DFT results

Formula; System; Theory; Remark; Result
the reaction RuCl4* + Zn* → RuCl3* + ZnCl* on Ru(0001); -; harmonic transition-state theory on rev-vdW-DF2; "this method missed its lab check on barriers; the saddle is only one stage's, and another may be higher; a lower path, on which other bonds change too, may exist; DFT didn't follow the whole path"; "log₁₀(k1/s⁻¹), forward step, per site with θ = 1 for each adsorbed reactant, T = 200 °C 4.8; log₁₀(k1/s⁻¹), forward step, per site with θ = 1 for each adsorbed reactant, T = 300 °C 6.3; log₁₀(k1/s⁻¹), forward step, per site with θ = 1 for each adsorbed reactant, T = 400 °C 7.4; log₁₀(k_−1/s⁻¹), reverse step, per site with θ = 1 for each reacting adsorbate, T = 300 °C 9.1"
cyclo[CH2CH2CH2CH2CH2]* → cyclo[CH2CH2CH2CH2CH]* + H* on θ-CuAl2(001) with Al termination; -; harmonic transition-state theory on optB88-vdW//rev-vdW-DF2; the same calculation in rev-vdW-DF2 missed its lab check on barriers; "200 °C forward rate constant, log10(k/s⁻¹) -1.1; 300 °C forward rate constant, log10(k/s⁻¹) 1.1; 400 °C forward rate constant, log10(k/s⁻¹) 2.7; log₁₀(k_−1/s⁻¹), reverse step, per site with θ = 1 for each reacting adsorbate, T = 300 °C 2.7; log₁₀ of the surface reaction probability per collision from the gas phase at 300 °C -10.4"
the reaction C2H4* → CH2CH* + H* on Ir(111) precovered with 3.9 C per nm²; 1.03 nm² cell; harmonic transition-state theory on r²SCAN+rVV10//rev-vdW-DF2; "the same calculation in rev-vdW-DF2 missed its lab check on clean surfaces' barriers; the search may have missed a lower arrangement of the layer"; "200 °C forward rate constant, log10(k/s⁻¹) 10.0; 300 °C forward rate constant, log10(k/s⁻¹) 10.5; 400 °C forward rate constant, log10(k/s⁻¹) 10.9"
reaction Mo((CH3)3CN)2(N(CH3)2)2* + O* → Mo(CH3C(CH2)(CH3)N)((CH3)3CN)(N(CH3)2)2* + OH* on Mo(110) precovered with 9.1 O per nm²; 1.75 nm² cell; harmonic transition-state theory on RPBE//rev-vdW-DF2; "the layer rearranges into a higher form than its reference, and a lower one may exist; may be too fast, as any rise to the separated fragments isn't counted"; "log₁₀(k1/s⁻¹), forward step, per site with θ = 1 for each adsorbed reactant, T = 200 °C -1.9; log₁₀(k1/s⁻¹), forward step, per site with θ = 1 for each adsorbed reactant, T = 300 °C 0.7; log₁₀(k1/s⁻¹), forward step, per site with θ = 1 for each adsorbed reactant, T = 400 °C 2.6"
dissociation of Ni(CH3N(CH3)CH2CHN(CH3)CH3)* into Ni* and CH3N(CH3)CH2CHN(CH3)CH3* on Si-terminated NiSi2(111); -; harmonic transition-state theory on optB88-vdW//rev-vdW-DF2; "the same calculation in rev-vdW-DF2 missed its lab check on barriers; an earlier saddle may be higher"; "200 °C forward rate constant, log10(k/s⁻¹) 4.6; 300 °C forward rate constant, log10(k/s⁻¹) 6.2; 400 °C forward rate constant, log10(k/s⁻¹) 7.3; log₁₀(k_−1/s⁻¹), reverse step, per site with θ = 1 for each reacting adsorbate, T = 300 °C 7.3"
reaction AlH2(acac)* → AlH(acac)* + H* on Al/Ni-terminated NiAl(110); acac: acetylacetonate; harmonic transition-state theory on r²SCAN+rVV10//rev-vdW-DF2; the same calculation in rev-vdW-DF2 missed its lab check on barriers; "200 °C forward rate constant, log10(k/s⁻¹) 13.0; 300 °C forward rate constant, log10(k/s⁻¹) 13.1; 400 °C forward rate constant, log10(k/s⁻¹) 13.1; log₁₀(k_−1/s⁻¹), reverse step, per site with θ = 1 for each reacting adsorbate, T = 300 °C 11.2; log₁₀ of the surface reaction probability per collision from the gas phase at 300 °C 0.0"
splitting of adsorbed SiH3 into adsorbed SiH2 and one hydrogen adatom on the silicon-terminated (210) face of TiSi (axis lengths b < c < a); -; harmonic transition-state theory on optB88-vdW//rev-vdW-DF2; the same calculation in rev-vdW-DF2 missed its lab check on barriers; "200 °C forward rate constant, log10(k/s⁻¹) 10.9; 300 °C forward rate constant, log10(k/s⁻¹) 11.3; 400 °C forward rate constant, log10(k/s⁻¹) 11.6; log₁₀(k_−1/s⁻¹), reverse step, per site with θ = 1 for each reacting adsorbate, T = 300 °C 11.8"
conversion of adsorbed C5H4Et and one O adatom into the adsorbates cyclo[C(CHCH3)CHCHCHCH] and OH on Rh(211); -; harmonic transition-state theory on r²SCAN+rVV10//rev-vdW-DF2; "the same calculation in rev-vdW-DF2 missed its lab check on barriers; the slab's lower magnetic state isn't used"; "log₁₀(k1/s⁻¹), forward step, per site with θ = 1 for each adsorbed reactant, T = 200 °C 2.1; log₁₀(k1/s⁻¹), forward step, per site with θ = 1 for each adsorbed reactant, T = 300 °C 3.9; log₁₀(k1/s⁻¹), forward step, per site with θ = 1 for each adsorbed reactant, T = 400 °C 5.2; log₁₀(k_−1/s⁻¹), reverse step, per site with θ = 1 for each reacting adsorbate, T = 300 °C -1.5"
reaction cyclo[CH(SiH3)CHCHCHCH]* → (Cp)* + SiH3* on Si/Ti-terminated C54-TiSi2(131) (axes a < b < c); -; harmonic transition-state theory on RPBE//rev-vdW-DF2; -; "200 °C forward rate constant, log10(k/s⁻¹) 7.7; 300 °C forward rate constant, log10(k/s⁻¹) 8.7; 400 °C forward rate constant, log10(k/s⁻¹) 9.4; log₁₀(k_−1/s⁻¹), reverse step, per site with θ = 1 for each reacting adsorbate, T = 300 °C -5.0; log₁₀ of the surface reaction probability per collision from the gas phase at 300 °C -4.8"
the reaction Al(N(CH3)2)Cl* → AlCl* + N(CH3)2* on Al-terminated RuAl(100); -; harmonic transition-state theory on optB88-vdW//rev-vdW-DF2; the same calculation in rev-vdW-DF2 missed its lab check on barriers; "200 °C forward rate constant, log10(k/s⁻¹) 2.3; 300 °C forward rate constant, log10(k/s⁻¹) 4.2; 400 °C forward rate constant, log10(k/s⁻¹) 5.5; log₁₀(k_−1/s⁻¹), reverse step, per site with θ = 1 for each reacting adsorbate, T = 300 °C 9.8"
reaction cyclo[CH(SiCl)CHCHCHCH]* → (Cp)* + SiCl* on Ni/Si-terminated NiSi(010) (axes b < a < c); -; harmonic transition-state theory on optB88-vdW//rev-vdW-DF2; the same calculation in rev-vdW-DF2 missed its lab check on barriers; "200 °C forward rate constant, log10(k/s⁻¹) 6.9; 300 °C forward rate constant, log10(k/s⁻¹) 8.1; 400 °C forward rate constant, log10(k/s⁻¹) 9.0; log₁₀(k_−1/s⁻¹), reverse step, per site with θ = 1 for each reacting adsorbate, T = 300 °C 5.8"
the reaction C2H5* → CH3CH* + H* on Mo/Si-terminated tetragonal MoSi2(110); -; harmonic transition-state theory on optB88-vdW//rev-vdW-DF2; the same calculation in rev-vdW-DF2 missed its lab check on barriers; "200 °C forward rate constant, log10(k/s⁻¹) 8.1; 300 °C forward rate constant, log10(k/s⁻¹) 9.0; 400 °C forward rate constant, log10(k/s⁻¹) 9.6; log₁₀(k_−1/s⁻¹), reverse step, per site with θ = 1 for each reacting adsorbate, T = 300 °C 7.4"
decomposition of surface-bound OCHC(O)O to surface-bound OC(O)CO and hydrogen adatom on Cu(111); -; harmonic transition-state theory on rev-vdW-DF2; this method missed its lab check on barriers; "200 °C forward rate constant, log10(k/s⁻¹) 2.2; 300 °C forward rate constant, log10(k/s⁻¹) 4.1; 400 °C forward rate constant, log10(k/s⁻¹) 5.4; log₁₀(k_−1/s⁻¹), reverse step, per site with θ = 1 for each reacting adsorbate, T = 300 °C 8.9"
the reaction SiBr2* → SiBr* + Br* on Si-terminated tetragonal WSi2(112); -; harmonic transition-state theory on RPBE//rev-vdW-DF2; -; "200 °C forward rate constant, log10(k/s⁻¹) 10.5; 300 °C forward rate constant, log10(k/s⁻¹) 10.8; 400 °C forward rate constant, log10(k/s⁻¹) 11.1; log₁₀(k_−1/s⁻¹), reverse step, per site with θ = 1 for each reacting adsorbate, T = 300 °C 6.9; log₁₀ of the surface reaction probability per collision from the gas phase at 300 °C 0.0"
the reaction CH3NH2* → CH2NH2* + H* on Si-terminated IrSi(011) (axes b < a < c); -; harmonic transition-state theory on r²SCAN+rVV10//rev-vdW-DF2; the same calculation in rev-vdW-DF2 missed its lab check on barriers; "200 °C forward rate constant, log10(k/s⁻¹) -4.2; 300 °C forward rate constant, log10(k/s⁻¹) -1.4; 400 °C forward rate constant, log10(k/s⁻¹) 0.6; log₁₀(k_−1/s⁻¹), reverse step, per site with θ = 1 for each reacting adsorbate, T = 300 °C 0.9; log₁₀ of the surface reaction probability per collision from the gas phase at 300 °C -2.9"
the reaction BHCl2* → BHCl* + Cl* on Co(0001); -; harmonic transition-state theory on rev-vdW-DF2; this method missed its lab check on barriers; "200 °C forward rate constant, log10(k/s⁻¹) 11.7; 300 °C forward rate constant, log10(k/s⁻¹) 11.9; 400 °C forward rate constant, log10(k/s⁻¹) 12.1; log₁₀(k_−1/s⁻¹), reverse step, per site with θ = 1 for each reacting adsorbate, T = 300 °C 6.3; log₁₀ of the surface reaction probability per collision from the gas phase at 300 °C 0.0"
(CH3)3CNH* → (CH3)3CN* + H* on the Si-terminated Mo3Si(110) surface; -; harmonic transition-state theory on RPBE//rev-vdW-DF2; -; "200 °C forward rate constant, log10(k/s⁻¹) 0.5; 300 °C forward rate constant, log10(k/s⁻¹) 2.8; 400 °C forward rate constant, log10(k/s⁻¹) 4.3; log₁₀(k_−1/s⁻¹), reverse step, per site with θ = 1 for each reacting adsorbate, T = 300 °C 5.7"
decomposition of surface-bound CCHCHCHC to surface-bound CCHCCHC and hydrogen adatom on Ni(111); -; harmonic transition-state theory on rev-vdW-DF2; this method missed its lab check on barriers; "200 °C forward rate constant, log10(k/s⁻¹) 1.4; 300 °C forward rate constant, log10(k/s⁻¹) 3.4; 400 °C forward rate constant, log10(k/s⁻¹) 4.8; log₁₀(k_−1/s⁻¹), reverse step, per site with θ = 1 for each reacting adsorbate, T = 300 °C 8.4"
elementary step Ti(CH3)(NH2)Cl3* → Ti(CH3)(NH)Cl3* + H* at the N/Ti-terminated (100) surface of TiN; -; harmonic transition-state theory on RPBE//rev-vdW-DF2; -; "200 °C forward rate constant, log10(k/s⁻¹) -0.8; 300 °C forward rate constant, log10(k/s⁻¹) 1.6; 400 °C forward rate constant, log10(k/s⁻¹) 3.3; log₁₀(k_−1/s⁻¹), reverse step, per site with θ = 1 for each reacting adsorbate, T = 300 °C 6.9"
reaction Al(N(CH3)2)3* + Ti(N(CH3)2)2Cl2* → Al(N(CH3)2)3Cl* + Ti(N(CH3)2)2Cl* on Al-terminated γ-TiAl(110); -; harmonic transition-state theory on optB88-vdW//rev-vdW-DF2; the same calculation in rev-vdW-DF2 missed its lab check on barriers; "log₁₀(k1/s⁻¹), forward step, per site with θ = 1 for each adsorbed reactant, T = 200 °C -2.7; log₁₀(k1/s⁻¹), forward step, per site with θ = 1 for each adsorbed reactant, T = 300 °C 0.1; log₁₀(k1/s⁻¹), forward step, per site with θ = 1 for each adsorbed reactant, T = 400 °C 2.0; log₁₀(k_−1/s⁻¹), reverse step, per site with θ = 1 for each reacting adsorbate, T = 300 °C 0.2"
the reaction cyclo[CCH2CCHCHCHCHCH]* → cyclo[CCCH2CCHCHCHCH]* + H* on Si-terminated PtSi(011) (axes b < a < c); -; harmonic transition-state theory on r²SCAN+rVV10//rev-vdW-DF2; the same calculation in rev-vdW-DF2 missed its lab check on barriers; "200 °C forward rate constant, log10(k/s⁻¹) 1.0; 300 °C forward rate constant, log10(k/s⁻¹) 3.1; 400 °C forward rate constant, log10(k/s⁻¹) 4.6; log₁₀(k_−1/s⁻¹), reverse step, per site with θ = 1 for each reacting adsorbate, T = 300 °C 5.6"
decomposition of surface-bound WO2F2 to surface-bound WOF2 and oxygen adatom on W(110); -; harmonic transition-state theory on optB88-vdW//rev-vdW-DF2; the same calculation in rev-vdW-DF2 missed its lab check on barriers; "200 °C forward rate constant, log10(k/s⁻¹) 10.1; 300 °C forward rate constant, log10(k/s⁻¹) 10.6; 400 °C forward rate constant, log10(k/s⁻¹) 10.9; log₁₀(k_−1/s⁻¹), reverse step, per site with θ = 1 for each reacting adsorbate, T = 300 °C 5.6; log₁₀ of the surface reaction probability per collision from the gas phase at 300 °C 0.0"
dissociation of adsorbed Si2Cl6 into 2 adsorbed SiCl3 on the Si-terminated CoSi2(111) surface; -; harmonic transition-state theory on RPBE//rev-vdW-DF2; "only an estimate, as no saddle converged; the reactant is unbound in this method, so this means little"; "200 °C forward rate constant, log10(k/s⁻¹) -8.9; 300 °C forward rate constant, log10(k/s⁻¹) -5.1; 400 °C forward rate constant, log10(k/s⁻¹) -2.4"
the reaction CNH2* → CNH* + H* on Al/Rh-terminated RhAl(110); -; harmonic transition-state theory on rev-vdW-DF2; "this method missed its lab check on barriers; a much lower path may exist"; "200 °C forward rate constant, log10(k/s⁻¹) 0.4; 300 °C forward rate constant, log10(k/s⁻¹) 2.6; 400 °C forward rate constant, log10(k/s⁻¹) 4.2; log₁₀(k_−1/s⁻¹), reverse step, per site with θ = 1 for each reacting adsorbate, T = 300 °C -1.3"